Computed values

Q: What does SCC-DFTB (tight binding) give for hcp Ag (space group P63/mmc) (+2.25% shear strain between [0001] and [11-20])?
A: The softest optical mode frequency at q = 0 (negative if unstable) is 39.13 cm^-1.

Task: estimate the r2SCAN result for MoPt3 (space group Pmmn, No. 59).
Answer: softest optical mode frequency at q = 0 (negative if unstable) 86.33 cm^-1

Task: estimate the r2SCAN result for Cu2HgZrSe2Te2 (space group Fmm2, No. 42) (-1% biaxial strain in the (100) plane).
Answer: softest optical mode frequency at q = 0 (negative if unstable) 24.76 cm^-1

Task: estimate the PET-OMAD-S (machine-learned potential) result for Ge9Sn5 (space group R3m, No. 160) (remark: metallic, and in good metals electrons carry most of the heat; the lattice part leaves out scattering by electrons, so may be too high).
Answer: softest optical mode frequency at q = 0 (negative if unstable) 23.90 cm^-1, lattice thermal conductivity (κ_xx + κ_yy + κ_zz)/3 at 300 K 9.719 W/(m·K), in-plane (⊥ c) lattice thermal conductivity at 300 K 10.85 W/(m·K), lattice thermal conductivity parallel to c (300 K) 7.463 W/(m·K) and lattice thermal conductivity (κ_xx + κ_yy + κ_zz)/3 at 300 K with one isotope per element 10.27 W/(m·K)

Q: What does PET-OMat-S (machine-learned potential) give for SrTiF5 (space group C2/c) (at 6 GPa)?
A: The softest optical mode frequency at q = 0 (negative if unstable) is 57.87 cm^-1.

Q: What does PBEsol give for Al4PAs3 (space group Amm2, No. 38)?
A: The softest optical mode frequency at q = 0 (negative if unstable) is 70.65 cm^-1.

Q: What does PET-OMat-S (machine-learned potential) give for IrPtNiSi3 (space group R3m, No. 160) (on the lattice of CoPtNiSi3)?
A: The softest optical mode frequency at q = 0 (negative if unstable) is 98.50 cm^-1.

Task: estimate the SevenNet-0 (machine-learned potential) result for ZrCu2Ga (space group Fm-3m, No. 225).
Answer: softest optical mode frequency at q = 0 (negative if unstable) 104.2 cm^-1

Q: What does BEEF-vdW give for Cs4BeP2 (space group R-3m)?
A: The softest optical mode frequency at q = 0 (negative if unstable) is 37.58 cm^-1.

Q: What does PET-OMat-S (machine-learned potential) give for NaAgGa2Te4 (space group I-4, No. 82)?
A: The softest optical mode frequency at q = 0 (negative if unstable) is 25.08 cm^-1.

Q: What does MACE-MPA-0 (machine-learned potential) give for CoZnSn2O6 (space group R3, No. 146)?
A: The softest optical mode frequency at q = 0 (negative if unstable) is 110.4 cm^-1.

Q: What does PET-OMat-S (machine-learned potential) give for ZnSiN2 (space group I-42d) (+2% biaxial strain in the (110) plane)?
A: The softest optical mode frequency at q = 0 (negative if unstable) is 160.8 cm^-1.